First-principles data

1. Hf6SeS5 in P-62m: RPA@r²SCAN excess enthalpy over a mechanical mixture of P63/mmc HfSe and P63/mmc HfS 14.59 meV per atom
2. Hf6Se5S in P-62m: LAK (remark: doubtful: it includes the strain energy of another functional's geometry) excess enthalpy over a mechanical mixture of P63/mmc HfSe and P63/mmc HfS 9.61 meV per atom